Calculated properties

compound, space group, system, method, remark, A_iso(²⁹Si) [MHz], axial component b of the ²⁹Si hyperfine tensor (A∥ = a + 2b) [MHz]
Si, -, "substitutional Ag atom (AgSi), charge -1, spin 1, about C3v symmetry, nucleus: Si with 3 Si at 2.32 to 2.35 Å and 1 Ag at 2.46 Å, 2.46 Å from the atom with the most spin, mean of 3 alike", HSE06, the ground state is unsure; the isotropic part lacks core polarization, -79.4, -17.4
beta-Si3N4, -, "N on the Si site (NSi), charge +2, spin 1/2, about Cs symmetry, nucleus: Si with 4 N at 1.73 to 1.76 Å, 3.34 Å from the atom with the most spin, mean of 2 alike", PBEsol on HSE06 geometries, the isotropic part lacks core polarization, 3.02, -0.46
4H-SiC, #186, "vacancy-Ge pair (VC–GeSi), 4H polytype, charge +1, spin 1/2, on the hexagonal site of Si and the quasi-cubic site of C, about Cs symmetry, nucleus: Si with 3 C at 1.85 to 1.90 Å, with the most spin, mean of 2 alike", DD-PBE0 on HSE06 geometries, the isotropic part lacks core polarization, -124, -17.3